Task: estimate the DFT (r2SCAN) result for Cs2PbHgF6 (Fm-3m).
Answer: electron band mass 0.64 m_e

Task: estimate the r²SCAN+rVV10 result for triclinic C27H28AsI2PPd (P1).
Answer: electron band mass 11.00 m_e

Q: What does r²SCAN+U give for monoclinic BaCaCrF7 (P21/c)?
A: The electron band mass is 11.00 m_e.

Q: What does DFT (r2SCAN) give for rhombohedral LaAl3(BO3)4 (R32)?
A: The electron band mass is 9.40 m_e.

Q: What does r²SCAN+rVV10 give for monoclinic Pt2RhO6 (C2/m)?
A: The electron band mass is 3.60 m_e.

Task: estimate the r²SCAN+rVV10 result for trigonal CaAgScCl6 (P-31c).
Answer: electron band mass 2.30 m_e

Q: What does r²SCAN+rVV10 give for monoclinic SrPb2GeTe4 (P2/m)?
A: The electron band mass is 0.18 m_e.

Q: What does DFT (r2SCAN) give for tetragonal Fr2CaH4 (I4/mmm)?
A: The electron band mass is 0.59 m_e.

Q: What does r²SCAN+rVV10 give for orthorhombic TlPbI2Cl (Cmcm)?
A: The electron band mass is 0.46 m_e.

Task: estimate the r²SCAN+rVV10 result for monoclinic LiCl·2H2O (P21/c).
Answer: electron band mass 0.51 m_e

Q: What does r²SCAN+rVV10 give for rhombohedral Ba3YInS6 (R-3c)?
A: The electron band mass is 0.72 m_e.

Task: estimate the r²SCAN+U result for trigonal BaNiTeO6 (P312).
Answer: electron band mass 2.20 m_e